DFT results

Q: What does optB88-vdW//r2SCAN+rVV10 give for the reaction [C6H5O]* + HfCl4 → Cl* + [C6H5O]HfCl3 at a full inhibitor layer of phenol (bound by phenol + OH* → C6H5O* + H2O; 4.1 per nm²), less one molecule per cell, on a-SiO₂ (4.1 OH/nm²) (cell footprint 1.45 nm²) (remark: not checked against measurements; one patch of a glass that a learned potential made; the slab has a lower form)?
A: The ΔEr for forming the adsorbed products from the non-interacting reactants is -0.28 eV and the reaction energy to the fully separated products, referenced to the separated reactants is 0.76 eV.